DFT results

HSE06 on r2SCAN geometries predicts that Ru_i diffusion in trigonal ditantalum carbide (Ta2C) (P-3m1) (remark: not checked against measurements; a lower, disordered structure isn't counted; a hybrid on so coarse a k-mesh is unreliable in a metal) has an in-plane migration barrier, (001) plane of 2.46 eV. RPBE predicts that diffusion of the Ti vacancy along the coincidence interface of C54 TiSi2(001) with Ru(0001) (matched at 1:3 surface cells, rotated by 29.9°, Ru strained by 2% and 1.4%, with a the shortest axis and c the longest) (remark: the same calculation in r2SCAN missed its lab check; an idealized interface) has a migration barrier along [110] of 2.20 eV, a migration activation energy in-plane, at right angles to [110] of 2.28 eV, a migration barrier along the easiest direction, referenced to bulk of -1.37 eV and a migration barrier in the easiest direction minus the bulk's, plus the segregation energy of -2.41 eV. PBEsol on r2SCAN geometries predicts that Ru_i diffusion in cubic zirconium(IV) carbide (ZrC) (Fm-3m) (remark: not checked against measurements) has a migration energy for three-dimensional diffusion of 0.71 eV and a transition-state solution energy of Ru, highest saddle, vs. elemental bulk Ru of 8.40 eV. DFT-PBEsol gives Na_i diffusion in alpha-aluminum(III) oxide (R-3c) (path: the lowest for long-range travel within one plane, charge +1) (remark: not checked against measurements) a migration energy ΔEm of 2.49 eV, a migration volume (positive if pressure raises the barrier) of 5.4 Å3, a biaxial strain sensitivity of the activation energy for migration, (001) plane, tension positive of -48 meV/%, a smallest signed change in migration barrier per unit tensile strain over all orientations, uniaxial stress along [100] of -60 meV/% and a largest (most positive) strain coefficient of the migration energy among orientations, under uniaxial tension along [100] of 11 meV/%. DFT-PBEsol gives an adatom of aluminum on the Al–Hf-terminated (111) facet of HfAl in the CrB structure (most stable termination, unreconstructed) (remark: the same calculation in r2SCAN missed its lab check on pure metals' adatoms) a migration barrier along [10-1] of 0.76 eV, a total activation energy of diffusion (E_form + E_mig) in the [10-1] direction, stoichiometric crystal at 300 °C of 1.30 eV, a migration energy perpendicular to [10-1] of 1.09 eV and a ΔEf + ΔEm for diffusive transport perpendicular to [10-1], stoichiometric crystal at 300 °C of 1.64 eV. HSE06 on r2SCAN geometries predicts that Co_i diffusion in tetragonal dimolybdenum nitride (Mo2N) (I4_1/amd) (remark: not checked against measurements; the host's order may not be its lowest; the perfect host can distort, which makes this less sure; a lower, rearranged form of the interstitial may be missing; a hybrid on so coarse a k-mesh is unreliable in a metal) has a migration energy for three-dimensional diffusion of 1.49 eV. DFT-PBEsol predicts that Mn_i diffusion in 4H-carborundum (path: the lowest for long-range travel within one plane, charge +2) (remark: not checked against measurements) has a migration energy ΔEm of 2.63 eV and a migration volume (positive if pressure raises the barrier) of 2.5 Å3. RPBE on r2SCAN geometries predicts that vacancy-mediated migration of W in hexagonal AlNTi2 (P6_3/mmc) (Al-site substitutional–vacancy pair, vacancy also on the Al site) (remark: not checked against measurements; activation energies built on it missed their lab check) has an in-plane migration barrier, (001) plane of 1.02 eV and a maximum saddle-point energy of the dopant-moving jumps, with the lowest dopant–vacancy pair as zero of 1.02 eV. RPBE predicts that V_Si on CaSi(110) (CrB prototype, Ca termination) (most stable termination, unreconstructed) (remark: the same calculation in r2SCAN missed its lab check on pure metals' adatoms; its lowest form is Ca vacancy plus Ca on Si's site; may not be converged with the cell's size; uses lower magnetic states in which it wasn't relaxed; this ideal face wouldn't be stable in equilibrium) has a migration barrier along [001] of 0.82 eV, a total activation energy of diffusion (E_form + E_mig) in the [001] direction, stoichiometric crystal at 300 °C of 1.06 eV and a saddle-point energy Esp for jumps parallel to [001], measured from the unreconstructed defect of 0.58 eV. DFT-r2SCAN predicts that vacancy-mediated migration of Ru in cubic tantalum(IV) carbide (TaC) (Fm-3m) (Ta-site substitutional–vacancy pair, vacancy also on the Ta site) (remark: not checked against measurements; activation energies built on it missed their lab check) has a migration energy for three-dimensional diffusion of 4.73 eV and a maximum saddle-point energy of the dopant-moving jumps, with the lowest dopant–vacancy pair as zero of 3.22 eV. DFT-PBEsol predicts that the Zr–vacancy pair moving on the Mo sublattice in body-centered cubic molybdenum (path: the lowest for long-range travel) has a migration energy ΔEm of 1.39 eV. RPBE gives an adatom of silicon on the Si–Ta-terminated (110) facet of Ta2Si in the CuAl2 structure (most stable termination, unreconstructed) (remark: the same calculation in r2SCAN missed its lab check on pure metals' adatoms; this ideal face wouldn't be stable in equilibrium) a migration barrier along [001] of 0.97 eV and a migration energy perpendicular to [001] of 0.97 eV. DFT-PBEsol gives the Al adatom on Al/Y-terminated C15 Al2Y(111) (most stable termination, unreconstructed) (remark: the same calculation in r2SCAN missed its lab check on pure metals' adatoms; this ideal face wouldn't be stable in equilibrium) a migration activation energy of 0.27 eV and a Q (E_f + Em) for the stoichiometric crystal at 300 °C of 1.37 eV. RPBE predicts that the Ni adatom on CsCl-structured NiAl(111) with Al termination (most stable termination, unreconstructed) (remark: the same calculation in r2SCAN missed its lab check on pure metals' adatoms; this ideal face wouldn't be stable in equilibrium) has a migration activation energy of 1.31 eV. RPBE on r2SCAN geometries gives Si migration by the vacancy mechanism in WC (P-6m2) (on W's site, paired with a vacancy of W) (remark: not checked against measurements; activation energies built on it missed their lab check) an in-plane migration barrier, (001) plane of 3.39 eV, an upper bound on the migration barrier for three-dimensional diffusion of 3.98 eV and a maximum saddle-point energy of the dopant-moving jumps, with the lowest dopant–vacancy pair as zero of 0.57 eV. DFT-r2SCAN predicts that Sb_i diffusion in hexagonal lanthanum sesquioxide (P-3m1) (path: the lowest for long-range travel within one plane, charge -1) (remark: not checked against measurements) has a migration energy ΔEm of 0.09 eV, a migration volume (positive if pressure raises the barrier) of 9.1 Å3, a biaxial strain sensitivity of the activation energy for migration, (001) plane, tension positive of 22 meV/%, a smallest signed change in migration barrier per unit tensile strain over all orientations, uniaxial stress along [100] of -4 meV/% and a largest (most positive) strain coefficient of the migration energy among orientations, under uniaxial tension along [100] of 19 meV/%. RPBE predicts that diffusion of the Si vacancy in bulk C11b WSi2 (remark: not checked against measurements) has an activation barrier for migration of 0.62 eV. DFT-PBEsol predicts that the Al adatom on Al/Cu-terminated D513 Cu2Al3(10-10) (most stable termination, unreconstructed) (remark: the same calculation in r2SCAN missed its lab check on pure metals' adatoms; this ideal face wouldn't be stable in equilibrium) has a migration barrier along [010] of 1.13 eV and a migration energy perpendicular to [010] of 0.70 eV. optB86b-vdW on r2SCAN geometries gives Ti migration by the interstitial mechanism in MoN (Pnma) (axes b < c < a) (remark: not checked against measurements; the perfect host can distort, which makes this less sure) a migration energy along [100] of 1.47 eV, a migration energy for three-dimensional diffusion of 2.23 eV and a transition-state solution energy of Ti, highest saddle, vs. elemental bulk Ti of 6.85 eV. RPBE gives diffusion of the Al self-interstitial along the (101)[010] symmetric tilt grain boundary in θ-CuAl2 (remark: not checked against measurements; the defect's lowest form includes an antisite, and might come apart; a lower structure of the clean boundary exists) a migration barrier along [010] of 0.47 eV, a migration barrier along [-101] of 0.47 eV, a migration barrier along the easiest direction, referenced to bulk of -0.25 eV and a migration barrier in the easiest direction minus the bulk's, plus the segregation energy of -0.90 eV. PBEsol on r2SCAN geometries gives Ag_i diffusion in cubic titanium(III) nitride (TiN) (Fm-3m) (remark: not checked against measurements) a migration energy for three-dimensional diffusion of 0.61 eV and a transition-state solution energy of Ag, highest saddle, vs. elemental bulk Ag of 13.17 eV. DFT-r2SCAN predicts that H_i diffusion in CuAu-I ordered As2GaIn (P-4m2) (an ordered alloy, path: the lowest for long-range travel along one line, charge +1) (remark: not checked against measurements) has a migration energy ΔEm of 0.65 eV. RPBE predicts that V_Al-V_Ir divacancy in hexagonal Al3Ir (P6_3/mmc) (remark: the same calculation in r2SCAN missed its lab check on diffusion in compounds; a lower path may exist; the crystal distorts easily, so it may depend on the cell) has an activation energy for migration within the ab plane of 2.75 eV. DFT-PBEsol gives diffusion of the interstitial H along the Σ7 (321)[-111] symmetric tilt grain boundary in diamond-cubic Si (charge 0) (remark: not checked against measurements) a migration barrier along [-111] of 0.61 eV, a migration barrier along [1-45] of 0.61 eV, a migration barrier along the easiest direction, referenced to bulk of 0.39 eV and a migration barrier in the easiest direction minus the bulk's, plus the segregation energy of -0.34 eV. RPBE predicts that Al on Mo's site paired with one Mo vacancy in Al8Mo3 (C2/m) (cell with β = 101°) (remark: the same calculation in r2SCAN missed its lab check on diffusion in compounds; a lower path may exist; uses lower magnetic states in which it wasn't relaxed) has an energy barrier for migration in the a direction, Em of 5.14 eV, a total activation enthalpy of diffusion along [100], ΔHf + ΔHm, at stoichiometry and 300 °C of 8.32 eV, a diffusion barrier along [100] with the lowest metastable state along the pathway as the energy zero of 4.56 eV, an activation energy for migration along [010] of 3.72 eV, an activation energy for diffusion along b (formation + migration), stoichiometric crystal at 300 °C of 6.91 eV and a migration barrier along the b axis relative to the lowest metastable state on the path of 3.03 eV. DFT-PBEsol gives Mn_i diffusion in monoclinic hafnium zirconate (HfZrO4) (Pc) (an ordered alloy, path: the lowest for long-range travel along one line, charge 0) (remark: a change of spin could lower the barrier; not checked against measurements) a migration energy ΔEm of 2.72 eV. PBEsol on r2SCAN geometries gives vacancy-mediated migration of W in hexagonal zirconium (Zr) (P6_3/mmc) (Zr-site substitutional–vacancy pair, vacancy also on the Zr site) (remark: not checked against measurements) an in-plane migration barrier, (001) plane of 0.79 eV, an upper bound on the migration barrier for three-dimensional diffusion of 1.01 eV, a maximum saddle-point energy of the dopant-moving jumps, with the lowest dopant–vacancy pair as zero of 0.79 eV and an impurity–vacancy binding energy (positive if attractive) of 0.18 eV. DFT-r2SCAN gives the Ti adatom on the mixed Si/Ti-terminated TiSi(001) surface (FeB structure) (most stable termination, unreconstructed) (remark: this method missed its lab check on pure metals' adatoms; its lowest form is Ti on Si's site plus Si adatom; a lower path may exist; may include the magnetism of the slab's underside; uses lower magnetic states in which it wasn't relaxed; this ideal face wouldn't be stable in equilibrium) a migration energy perpendicular to [010] of 2.34 eV, a ΔEf + ΔEm for diffusive transport perpendicular to [010], stoichiometric crystal at 300 °C of 3.84 eV and an Em across [010] (from the lowest metastable state on the path) of 2.14 eV. DFT-r2SCAN gives vacancy-mediated migration of Co in orthorhombic molybdenum hemicarbide (Mo2C) (Pbcn) (Mo-site substitution plus Mo vacancy, a < c < b cell convention) (remark: not checked against measurements; a lower path may be missing; activation energies built on it missed their lab check) a migration energy along [001] of 2.73 eV, an upper estimate of the hopping barrier for two-dimensional migration within the (010) plane of 2.82 eV and a maximum saddle-point energy of the dopant-moving jumps, with the lowest dopant–vacancy pair as zero of 1.59 eV. RPBE gives a Ti_i center in orthorhombic Al2Ti (Cmmm) (with b the longer of the a and b axes) (remark: the same calculation in r2SCAN missed its lab check on diffusion in compounds; a lower path may exist; may not be converged with the cell's size) a migration barrier along c of 1.34 eV and a Q∥c (formation plus migration), stoichiometric crystal at 300 °C of 5.17 eV. DFT-r2SCAN gives Mg migration by the interstitial mechanism in wurtzite ZnO (P63mc) (path: the lowest for long-range travel within one plane, charge +2) (remark: not checked against measurements) a migration energy ΔEm of 0.91 eV. optB86b-vdW on r2SCAN geometries gives Al migration by the vacancy mechanism in Cu (Fm-3m) (on Cu's site, paired with a vacancy of Cu) (remark: not checked against measurements) a migration energy for three-dimensional diffusion of 0.71 eV, a maximum saddle-point energy of the dopant-moving jumps, with the lowest dopant–vacancy pair as zero of 0.56 eV and an impurity–vacancy binding energy (positive if attractive) of 0.07 eV.